[HSE06] MoWRh4Cu2 [Cmmm, #65]: bulk modulus = 277 GPa
[PET-OMat-S (machine-learned potential)] Ag2SiTe3 [C2/c, #15]: lowest ω_opt(Γ) (< 0 if imaginary) = -47.89 cm⁻¹
[MACE-MPA-0 (machine-learned potential)] InB3P2As2 [Amm2, #38]: bulk modulus = 110 GPa
[optB88-vdW] PdAl2 [Fm-3m], +3.6% biaxial strain in the (001) plane (remark: without LO-TO splitting): highest optical phonon frequency at Γ = 297 cm⁻¹
[rev-vdW-DF2] BaScPd2Ga2 [P-3m1]: electronic DOS in a window of about ±0.2 eV centered on the Fermi energy = 0.776 states/eV per atom
[HSE06] Mg3Hf2TiIr3Al3 [Imm2], -0.75% biaxial strain in the (001) plane: calculated direct band gap = 1.808 eV
[PBEsol] HgHfF6 [R-3, #148]: C33 = 20.63 GPa, C44 = 10.84 GPa, transverse sound velocity v_t of the polycrystalline aggregate = 1.138 km s⁻¹, Θ_D (elastic) = 139.2 K
[vdW-DF3-opt1] CuHg2GaTe3S [Cm, #8]: volume = 28.5 Å3/atom